DFT results

Compound; Symmetry; Method; ⟨dNN⟩ (Ba site, 8-fold coordination) [angstrom]
low-temperature monoclinic BaBiO₃; P2₁/c; r2SCAN; 2.936